First-principles data

We ran r2SCAN on HSE06 geometries on C_N–H_i in h-boron nitride (space group P63/mmc, hexagonal) (at the measured lattice, charge -1, spin 1/2, about C3v symmetry, nucleus: B with 2 N at 1.45 Å and 1 C at 1.51 Å, 2.16 Å from the atom with the most spin, mean of 3 alike) (remark: this charge is never the stable one; in a test radical the isotropic part was over 25% off the all-electron value) and found that its isotropic hyperfine parameter a for ¹¹B is 8.31 MHz and its dipolar hyperfine coupling T of ¹¹B (A∥ = a_iso + 2T) is 4.98 MHz.